Calculations on a Fe–Sc defect pair (Fe$_{\mathrm{Ga}}$–Sc$_{\mathrm{Ga}}$) in wurtzite GaN [P6$_3$mc, No. 186] (charge 0, spin 5/2, about C1 symmetry, nucleus: Ga with 4 N at 1.93 to 1.96 Å, 3.21 Å from the atom with the most spin) with HSE06 yield a ⁶⁹Ga quadrupolar coupling constant C$_Q$ of -4.21 MHz, a η$_{EFG}$ of 0.48, a local spin population from Voronoi analysis of 0.011 electrons, a s-projected spin magnetization within the atom's PAW sphere of 0.002 electrons, a N$_p$↑ − N$_p$↓ in the atom's PAW sphere of 0.005 electrons and a d-orbital spin population in the atom's PAW sphere of 0.004 electrons.